{"compound": "AlBNAs", "space_group": "Pmm2", "method": "HISS+SOC", "V/N [A^3/atom]": 11.8}
{"compound": "Sn2STe", "space_group": "Pmn21", "method": "r2SCAN+rVV10", "lattice parameter a [Å]": 4.180, "b-axis lattice constant [Å]": 11.63, "cell parameter along the c axis [Å]": 4.723, "ρ [g/cm^3]": 5.745, "nearest-neighbor distance averaged over all atoms [Å]": 2.766, "mean interatomic distance between tellurium and its 3 nearest neighbouring atoms [Å]": 2.946}
{"compound": "antiperovskite Cu3ZnN", "method": "DFT-PBEsol", "E_f [eV atom⁻¹]": 0.27}
{"compound": "Nb2N2SO", "space_group": "P-1", "method": "DFT (LDA)", "E_f [eV atom⁻¹]": -1.53}
{"compound": "CGe2Si2", "space_group": "Imm2", "method": "GFN1-xTB (tight binding)", "V/N [A^3/atom]": 18.1}
{"compound": "Ta4NbWC3", "space_group": "P3m1", "method": "DFT-PBEsol", "remark": "without LO-TO splitting", "highest optical phonon frequency at Γ [cm-1]": 672}
{"compound": "zinc-blende beryllium monosulfide", "method": "BLYP", "calculated energy gap [eV]": 3.40, "measured": "band gap = 5.5 eV"}
{"compound": "Cd2Mg2SSe3", "space_group": "P3m1", "method": "r2SCAN+D3(BJ)", "me* [m0]": 0.18}
{"compound": "CaPbTi2O6", "space_group": "Amm2", "method": "DFT-r2SCAN", "E_f [eV atom⁻¹]": -3.02}
{"compound": "ZrPdAl", "space_group": "P63/mmc", "method": "DFT-r2SCAN", "ρ [g/cm^3]": 7.044, "nearest-neighbor distance averaged over all atoms [Å]": 2.732, "lattice parameter a [Å]": 4.644, "cell parameter along the c axis [Å]": 5.670, "average distance from the Pd site to its 11 nearest neighbors [Å]": 2.901}
{"compound": "Ca4AsP11", "space_group": "P1", "method": "PET-OMat-S (machine-learned potential)", "remark": "without LO-TO splitting", "highest optical phonon frequency at Γ [cm-1]": 443}
{"compound": "CoPtNi2", "space_group": "P4/mmm", "method": "DFT-PBEsol", "second-order elastic constant C12 [GPa]": 183.2, "second-order elastic constant C13 [GPa]": 191.0, "second-order elastic constant C33 [GPa]": 332.1, "second-order elastic constant C44 [GPa]": 153.2, "largest local magnetic moment (spin contribution) [Bohr magnetons]": 1.825, "Hill-averaged Poisson ratio": 0.295}